## CuGaO2, doped with 10^17.7 cm⁻³ Mg, grown at 625 °C with anion share 0.5 and copper share 1
r2SCAN results
remark: an upper limit
log10 of the compensating charge concentration in cm⁻³: 12